DFT-r2SCAN run on Pr2Cd6O8(O2) (C2/m, no. 12) finished: volume per atom = 14.2 A^3/atom
r²SCAN+rVV10 run on Cs2FeVSe4 (P4222, no. 93) finished: volume per atom = 30.6 A^3/atom
DFT-r2SCAN run on Fe3CoIr2 (Cmmm, no. 65) finished: rigidity modulus = 85 GPa, Young's modulus of elasticity = 228 GPa
DFT-r2SCAN run on (211)-oriented Co4RhGa8 surface (P4/mmm, no. 123) finished: specific surface energy = 1.49 J/m^2
DFT-r2SCAN run on YAl(BO3)2 (R-3, no. 148) finished: rigidity modulus = 87 GPa, Young's modulus of elasticity = 225 GPa
DFT-r2SCAN run on CsMgMnSb2 (P42/mmc, no. 131) finished: volume per atom = 33.5 A^3/atom
TASK run on Cs5Ca10Br2Cl2F21 (Cmcm) finished: calculated direct–fundamental bandgap difference (TASK) = 0.00 eV
DFT-r2SCAN run on Li2Mn2GaTe5 (P1) finished: bulk modulus K = 30 GPa
DFT-r2SCAN run on YThCoC2 (I4mm, no. 107) finished: magnetization M = 0.00 μ_B/atom
PBEsol+U+V (U and V by linear response) run on CuZnO2 (C2/m, no. 12), element: Cu finished: maximum local magnetic moment (PBEsol+U+V) = 0.67 Bohr magnetons
r²SCAN+rVV10 run on ZnInPTe (P3m1, no. 156) finished: heat of formation = -0.43 eV/atom
DFT-r2SCAN run on La6Fe2Ga (Immm, no. 71) finished: volume per atom = 29.4 A^3/atom
DFT-r2SCAN run on NiPd2Cu (P4/mmm, no. 123) finished: volume per atom = 13.1 A^3/atom
r²SCAN+rVV10 run on ZnAu3GaSe4 (P2/m, no. 10) finished: volume per atom = 23.6 A^3/atom
r²SCAN+U run on CuCo2FeO5 (P21/m, no. 11) finished: volume per atom = 9.7 A^3/atom
r²SCAN+rVV10 run on IrV2O7 (Pnna, no. 52) finished: maximum magnetic moment on an individual atom = 0.27 Bohr magnetons, magnetization = 0.00 T, energy by which FM order is favored over the best competing order = -14 meV per magnetic atom